First-principles data

4H-SiC (space group P63mc), As on Si's site next to interstitial C, 4H polytype, charge -1, on the Si site with 4 C at 1.89 to 1.90 Å
functional: r2SCAN meta-GGA
remark: such values missed their lab check; the frozen core may make Si's shifts 10 to 20% too large
initial-state EB(defective) − EB(pristine) for Si 2p, averaged over 2 atoms 3.6 Å from the defect center: -0.29 eV

Si, N at an interstitial site neighboring a N substitutional, defect charge of 0
functional: r2SCAN meta-GGA
remark: such values missed their lab check; one k-point can split like atoms by about 0.3 eV; the frozen core may make Si's shifts 10 to 20% too large
initial-state EB(defective) − EB(pristine) for Si 2p, averaged over 2 atoms 4.0 Å from the defect center: -0.17 eV
Si 2p binding energy shift from the defect-free crystal in the initial-state approximation, for one atom 4.7 Å from the defect centre (lower value of 2 site types at this distance): 0.02 eV
Si 2p BE(defective) − BE(pristine), initial state only, single atom, higher-valued of 2 kinds of site at 4.7 Å from the defect centre: 0.20 eV
initial-state EB(defective) − EB(pristine) for Si 2p, averaged over 2 atoms 4.9 Å from the defect center: -0.08 eV

β-Si3N4 (space group P63/m), S on N's site, charge -3, on the N site with 3 Si at 1.73 to 1.74 Å
functional: r2SCAN meta-GGA
remark: such values missed their lab check; the frozen core may make Si's shifts 10 to 20% too large
Si 2p EB(defective) − EB(pristine) in the initial-state picture for an atom 1.4 Å from the defect centre: -1.86 eV
initial-state EB(defective) − EB(pristine) for Si 2p, averaged over 2 atoms 2.1 Å from the defect center: -2.37 eV
Si 2p EB(defective) − EB(pristine) in the initial-state picture for an atom 2.5 Å from the defect centre: -1.35 eV
Si 2p EB(defective) − EB(pristine) in the initial-state picture for an atom 3.9 Å from the defect centre: -1.06 eV

α-quartz SiO₂ (space group P3₂21, no. 154), S atom occupying an O lattice site neighboring a Mg atom occupying a Si lattice site, defect charge of -2
functional: r2SCAN meta-GGA
remark: such values missed their lab check
Si 2p EB(defective) − EB(pristine) in the initial-state picture for an atom 3.4 Å from the defect centre: -2.48 eV
O 1s EB(defective) − EB(pristine) in the initial-state picture for an atom 3.6 Å from the defect centre: -1.69 eV
Si 2p binding energy shift from the defect-free crystal in the initial-state approximation, for one atom 3.7 Å from the defect centre (lower value of 2 site types at this distance): -2.43 eV
Si 2p BE(defective) − BE(pristine), initial state only, single atom, higher-valued of 2 kinds of site at 3.7 Å from the defect centre: -1.41 eV
O 1s binding energy shift from the defect-free crystal in the initial-state approximation, for one atom 3.8 Å from the defect centre (lower value of 2 site types at this distance): -1.53 eV
O 1s BE(defective) − BE(pristine), initial state only, single atom, higher-valued of 2 kinds of site at 3.8 Å from the defect centre: -1.33 eV

Si2N2O (space group Cmc21), N on O's site, charge -1
functional: r2SCAN meta-GGA
remark: such values missed their lab check; the frozen core may make Si's shifts 10 to 20% too large
initial-state EB(defective) − EB(pristine) for Si 2p, averaged over 2 atoms 1.6 Å from the defect center: -1.78 eV
initial-state EB(defective) − EB(pristine) for Si 2p, averaged over 2 atoms 3.3 Å from the defect center: -0.69 eV
Si 2p EB(defective) − EB(pristine) in the initial-state picture for an atom 3.6 Å from the defect centre: -0.66 eV

zinc-blende Si₀.₅Ge₀.₅, P atom occupying a Ge lattice site neighboring a B atom occupying a Ge lattice site, atomically ordered alloy, defect with charge q = 0
functional: r2SCAN meta-GGA
remark: such values missed their lab check; one k-point can split like atoms by about 0.3 eV; the frozen core may make Si's shifts 10 to 20% too large
Si 2p EB(defective) − EB(pristine) in the initial-state picture for an atom 1.2 Å from the defect centre: 0.47 eV
initial-state EB(defective) − EB(pristine) for Si 2p, averaged over 2 atoms 2.8 Å from the defect center: -0.07 eV
initial-state EB(defective) − EB(pristine) for Si 2p, averaged over 2 atoms 3.1 Å from the defect center: 0.49 eV
Si 2p EB(defective) − EB(pristine) in the initial-state picture for an atom 3.8 Å from the defect centre: -0.03 eV
Si 2p EB(defective) − EB(pristine) in the initial-state picture for an atom 4.1 Å from the defect centre: 0.58 eV